DFT (PBE) run on anti-CdI2-type ditantalum carbide, vanadium at the tantalum position, 1 in every 18 substituted (remark: doubtful: it includes the strain energy of another functional's geometry) finished: substitution energy = 0.50 eV
PET-MAD-S 1.6 (machine-learned potential) run on Pd3Ni3GeSi2 (P3), As substituting for Si (next to 3 Ni and 6 Pd), 1 in 6 finished: substitution energy = 0.84 eV